Computed values

Compound & Symmetry & Case & Functional & Remark & Result \\
\hline
rhodium & Fm-3m & uniaxial tension along [111] superimposed on a constant hydrostatic pressure of 8 GPa, other stress components relaxed, stress and strain relative to the hydrostatic state & RPBE & past the first instability in r2SCAN & tensile stress (true) at 10% extension 32.5 GPa; tensile stress (true) at 12.5% extension 36.3 GPa; tensile stress (true) at 15% extension 38.8 GPa; tensile stress (true) at 17.5% extension 40.5 GPa; tensile stress (true) at 20% extension 41.4 GPa; tensile stress (true) at 22.5% extension 41.6 GPa \\
silica & P3$_{1}$21 & α-quartz structure, uniaxial tension along [10-10], all other stress components relaxed & r2SCAN & - & tensile stress (true) at 12.5% extension 14.1 GPa; tensile stress (true) at 15% extension 18.6 GPa; tensile stress (true) at 17.5% extension 23.4 GPa; tensile stress (true) at 20% extension 28.3 GPa; tensile stress (true) at 22.5% extension 33.2 GPa; tensile stress (true) at 25% extension 38.3 GPa \\
silicon & Fd-3m & periodically ordered alloy containing 1 Ti_Si per 16 Si lattice sites, neutral Si$_{15}$Ti supercell, space group F-43m, uniaxial tension along [111], all other stress components relaxed & r2SCAN & - & tensile stress (true) at 15% extension 17.0 GPa; tensile stress (true) at 17.5% extension 18.1 GPa; tensile stress (true) at 18.4% extension 18.1 GPa; tensile stress (true) at 20% extension 17.9 GPa; tensile stress (true) at 22.5% extension 16.2 GPa \\
aluminum nitride & P6$_{3}$mc & periodically ordered alloy containing 1 Mn_Al per 8 Al lattice sites, hexagonal wurtzite, P3m1-symmetric Al$_{7}$MnN$_{8}$ cell with no net charge, stretched along [0001], free of lateral and shear stress & PBEsol & - & tensile stress (true) at 15% extension 36.9 GPa; tensile stress (true) at 17.5% extension 38.5 GPa; tensile stress (true) at 18.8% extension 38.4 GPa \\
carbon & Fd-3m & under uniaxial tension along [110], all other stress components relaxed & RPBE & - & tensile stress (true) at 15% extension 98.7 GPa; tensile stress (true) at 17.5% extension 104.9 GPa \\
molybdenum disilicide & I4/mmm & C11b structure, uniaxial tension along [100], all other stress components relaxed & PBEsol & - & tensile stress (true) at 1% extension 3.66 GPa; tensile stress (true) at 2.5% extension 8.86 GPa; tensile stress (true) at 5% extension 16.7 GPa; tensile stress (true) at 7.5% extension 23.5 GPa; tensile stress (true) at 10% extension 29.2 GPa; tensile stress (true) at 12.5% extension 33.9 GPa \\
gallium arsenide & F-43m & [111] tensile test under a steady hydrostatic tensile preload of 2 GPa, otherwise free to deform, stress and strain zeroed after preloading & r2SCAN & - & tensile stress (true) at 1% extension 1.31 GPa; tensile stress (true) at 2.5% extension 3.14 GPa; tensile stress (true) at 5% extension 5.88 GPa; tensile stress (true) at 7.5% extension 8.15 GPa; tensile stress (true) at 10% extension 9.82 GPa; tensile stress (true) at 12.5% extension 10.7 GPa \\
aluminum & Fm-3m & under uniaxial tension along [100], all other stress components relaxed & PBEsol & - & tensile stress (true) at 15% extension 8.92 GPa; tensile stress (true) at 17.5% extension 9.86 GPa \\
ruthenium aluminide & Pm-3m & uniaxial tension along [111] superimposed on a constant hydrostatic pressure of 4 GPa, other stress components relaxed, stress and strain relative to the hydrostatic state & r2SCAN & run without spin, though a magnetic state lies lower at the highest stress; past the first instability in r2SCAN & tensile stress (true) at 30% extension 26.0 GPa \\
gallium nitride & P6$_{3}$mc & wurtzite-type, uniaxial tension along [0001] superimposed on a constant 4 GPa hydrostatic pressure, other stresses relaxed, stress and strain excluding the hydrostatic preload & r2SCAN & - & tensile stress (true) at 1% extension 3.71 GPa; tensile stress (true) at 2.5% extension 9.45 GPa; tensile stress (true) at 5% extension 18.4 GPa; tensile stress (true) at 7.5% extension 26.5 GPa; tensile stress (true) at 10% extension 33.4 GPa; tensile stress (true) at 12.5% extension 38.0 GPa \\
scandium trialuminide & Pm-3m & L1_2 structure, uniaxial tension along [111], all other stress components relaxed & r2SCAN & - & tensile stress (true) at 15% extension 15.8 GPa; tensile stress (true) at 17.5% extension 16.2 GPa; tensile stress (true) at 20% extension 16.2 GPa; tensile stress (true) at 22.5% extension 16.1 GPa; tensile stress (true) at 25% extension 15.9 GPa \\
ruthenium & P6$_{3}$/mmc & under uniaxial tension along [2-1-10], all other stress components relaxed & PBEsol & - & tensile stress (true) at 13.8% extension 31.7 GPa; tensile stress (true) at 15% extension 30.0 GPa \\
tantalum carbide & Fm-3m & under uniaxial tension along [100], all other stress components relaxed & RPBE & past the first instability in r2SCAN & tensile stress (true) at 7.5% extension 32.2 GPa; tensile stress (true) at 10% extension 36.5 GPa; tensile stress (true) at 12.5% extension 38.6 GPa; tensile stress (true) at 15% extension 38.8 GPa; tensile stress (true) at 17.5% extension 38.2 GPa; tensile stress (true) at 20% extension 37.0 GPa \\
iridium & Fm-3m & under uniaxial tension along [210], all other stress components relaxed & PBEsol & - & tensile stress (true) at 1% extension 5.54 GPa; tensile stress (true) at 2.5% extension 13.1 GPa; tensile stress (true) at 5% extension 23.4 GPa; tensile stress (true) at 7.5% extension 30.7 GPa \\
aluminum arsenide & F-43m & under uniaxial tension along [110], all other stress components relaxed & RPBE & - & tensile stress (true) at 1% extension 1.00 GPa; tensile stress (true) at 2.5% extension 2.44 GPa; tensile stress (true) at 5% extension 4.62 GPa; tensile stress (true) at 7.5% extension 6.54 GPa; tensile stress (true) at 10% extension 8.18 GPa; tensile stress (true) at 12.5% extension 9.58 GPa \\
hafnium oxide & P2$_{1}$/c & baddeleyite lattice, a < b < c, β = 100°, 1D strain perpendicular to the (100) planes, laterally clamped & RPBE & - & tensile stress (true) at 1.2% extension 4.03 GPa; tensile stress (true) at 3% extension 9.88 GPa; tensile stress (true) at 4.5% extension 14.3 GPa; tensile stress (true) at 6% extension 18.2 GPa; tensile stress (true) at 7.5% extension 21.0 GPa; tensile stress (true) at 7.9% extension 21.2 GPa \\